Formula	Symmetry	System	Theory	Ionization energy [eV]
monoclinic Rb₂Te₅ (1 1 0)	C2/m, No. 12	film thickness 6.7 Å	HSE06	4.14
Ag2TeS	Cmc21	(100) surface, 11.1 Å film	LDA	5.03